First-principles data

* Sc10Ge3Sb3 (#189): DFT-r2SCAN K0 85 GPa
* Sc5Pt3 (P63/mcm): DFT-r2SCAN volume 19.4 Å^3/atom